Calculated properties

At the r²SCAN+rVV10 level, trigonal Se2S7 in P3121, trigonal shows a formation energy of 0.04 eV/atom.
According to r2SCAN, the (111) surface of Pd2Cu8AgAu13 in Cmmm has a surface energy of 1.20 J/m2.
At the HSE06 level, triclinic NbV7O20 (niobium vanadium oxide) in P1, triclinic shows a calculated band gap of 3.01 eV.
According to r2SCAN, the (011) surface of Zr3InN in Cmcm has a surface energy of 1.72 J/m2.
According to G0W0 from r²SCAN, before the exciton, trigonal Dy4O5Se in P-3m1, trigonal (remark: 4f levels left out) has a calculated band gap by G0W0, before the exciton of 4.07 eV.
According to r2SCAN, Nb5C2 in C2/c has a bulk modulus of 221 GPa.
According to r2SCAN, cubic intermetallic IrPd12Pt12Cu7 in Pm-3m, cubic has a bulk modulus of 214 GPa.
At the r2SCAN level, Co2ZnSi in P4/mmm shows an elongation of the equilibrium shape of 1, a flatness of the equilibrium shape of 1.09, a mean surface energy of the equilibrium shape of 1.91 J/m², a formation energy of a 5 nm particle of -0.100 eV per atom and a sphericity of the equilibrium shape of 0.93.
According to r²SCAN+rVV10, trigonal GaAl2Se3 (gallium aluminum selenide) in P-31m, trigonal has a volume of 24.9 Å³/atom.
According to r²SCAN+U ΔSCF, scaled to measurement, monoclinic CaZn(SO4)2 in C2/m, monoclinic has an estimated energy of Ce³⁺'s lowest 4f-5d absorption of 3.99 eV.
According to HSE06, tetragonal GaB3As4 in I-42m, tetragonal has a calculated band gap of 1.46 eV.
According to r²SCAN+rVV10, rhombohedral intermetallic Mg3In4(3-2-12) in R-3, rhombohedral has a work function of 3.88 eV.